Simulation summary

1. β-HfNCl, neutral interstitial Li atom, +1.6% biaxial strain in the (0001) plane of the ordered structure, 24-atom supercell, referenced to the pure elements: LDA (remark: doubtful: it includes the strain energy of another functional's geometry) defect formation energy -1.10 eV
2. PtCuAl4 in P4/mmm, neutral Pt-on-Cu antisite, 24-atom cell, from the pure elements: PBE (remark: doubtful: it includes the strain energy of another functional's geometry) defect formation energy -2.08 eV
3. Ga3AlAsSb3 in R3m, neutral Sb vacancy (site 3 of 3), under -1.5% of biaxial strain in the (0001) plane (on the ordered crystal's own axes), 32-atom cell, from the pure elements: PBEsol (remark: doubtful) defect formation energy 2.42 eV
4. Y3Pd4 in R-3, #148, neutral Pd vacancy defect (site 2 of 3), 28-atom simulation cell, Pd-rich chemical potentials: BLYP (remark: doubtful: it includes the strain energy of another functional's geometry) defect formation energy 1.47 eV